With LDA, we obtain for $\mathrm{Au_{Be}}$ in BeH$_2$O$_2$ (P2$_1$2$_1$2$_1$) (substitution level 1/8) (remark: doubtful: it includes the strain energy of another functional's geometry) a substitution energy E$_{sub}$ of 8.75 eV.
Calculations on a sheet of TaNbAgS4 with HSE12s+SOC yield an electronic density of states near the Fermi level (within about 0.4 eV) of 0.325 states/eV per atom.
With SCAN+rVV10, we obtain for $\mathrm{Nb_{Ta}}$ (site 5 of 5) in Ta$_5$WTiC$_7$ (R3m) (20% Nb-doped) an electronic density of states near the Fermi level (within about 0.4 eV) of 0.322 states/eV per atom.
Calculations on a two-dimensional structure of PtSnNb$_2$S$_8$ with r2SCAN yield an electronic density of states near the Fermi level (within about 0.4 eV) of 0.308 states/eV per atom.
Calculations on Sn substituting for Al in Ag7Al (Fm-3m) (1 in 4) with AM05 yield an electronic density of states near the Fermi level (within about 0.4 eV) of 0.250 states/eV per atom.
With r2SCAN+D3(BJ), we obtain for Y substituting for Hf in HfPt2S6 (R-3) (1 in 4) a length of lattice vector a of 6.086 Å, a lattice parameter c of 17.23 Å, a mean distance between the dopant and its 6 nearest neighbours of 2.680 Å and a change in cell volume per atom of 0.533 %.
Calculations on RaSr$_2$F$_6$(100) (I4/mmm) (film thickness 6.3 Å) with PBEsol yield a theoretical band gap of 5.18 eV.
With HSE06, we obtain for neutral $\mathrm{V_{Zn}}$ in Rb$_2$Zn$_2$OS$_2$ (C2/m) (supercell of 28 atoms) a theoretical largest spacing between adjacent energy levels near the Fermi level of 2.287 eV, a total spin moment per cell of 2 μB and a largest local magnetic moment (spin contribution) of 0.715 μB.